1. Ba3Ga3Si (space group Imm2): r2SCAN meta-GGA (ρλ)_max (worst transport axis) 160 ×10⁻¹⁶ Ω m², transport spin polarization 13 %
2. InTe (space group P63/mmc): r2SCAN+rVV10 DOS(E$_F$) (with SOC) 0.31 per eV per atom
3. BaPdPtAs$_2$ (space group I4/mmm): r2SCAN meta-GGA g(E$_F$) 0.39 per eV per atom
4. Zr$_3$RhIr$_2$Ga$_3$ (space group P$\bar{6}$2m): r2SCAN meta-GGA ε$_2$ at 3 eV excluding the intraband (Drude) term 18, ε$_2$ at 5 eV excluding the intraband (Drude) term 12
5. ZnN$_6$O$_{14}$ (space group Fdd2): r2SCAN+rVV10 shifted to the HSE06 gap RI (long-wavelength limit) 1.79, high-frequency relative permittivity 3.20, index of refraction at 589 nm 1.87, double refraction at long wavelengths 0.143, Δn at 589 nm 0.193, Abbe's number 11
6. KTaSiO$_5$ (space group C2/c): r2SCAN meta-GGA ΔH$_f$ -2.93 eV per atom
7. Hf$_2$Rh$_4$Pd$_2$B (space group I4/mmm): r2SCAN meta-GGA mean Hf Bader volume 12.5 Å^3, mean Pd Bader volume 16.2 Å^3, mean Rh Bader volume 16.7 Å^3, mean B Bader volume 5.6 Å^3
8. MgAu$_2$ZnGa (space group P3m1): r2SCAN meta-GGA plasma energy 6.13 eV, √⟨v_F²⟩ 10.8 ×10⁵ m/s, product of resistivity and mean free path 14.6 ×10⁻¹⁶ Ω m², lowest free-carrier plasma energy 6.09 eV, ħω_p (max) 6.15 eV, ρ × λ (best axis) 14.5 ×10⁻¹⁶ Ω m²
9. Th$_2$Au (space group I4/mcm): r2SCAN meta-GGA ε$_2$ at 0.5 eV excluding the intraband (Drude) term 160, ε$_2$ at 0.75 eV excluding the intraband (Drude) term 81, ε$_2$ at 1 eV excluding the intraband (Drude) term 66, ε$_2$ at 1.25 eV excluding the intraband (Drude) term 51, ε$_2$ at 1.5 eV excluding the intraband (Drude) term 38, ε$_2$ at 2 eV excluding the intraband (Drude) term 25
10. Mg$_5$TiIr$_6$ (space group Immm): r2SCAN meta-GGA ΔH$_f$ -0.52 eV per atom
11. AmZn$_3$P$_3$ (space group Cmcm): HSE06 hybrid DFT calculated band gap 0.00 eV
12. Ba3Ga2Sb4 (space group C2/m): r2SCAN+rVV10 closest Ga–Sb contact distance 2.71 angstrom, closest Ba–Sb contact distance 3.45 angstrom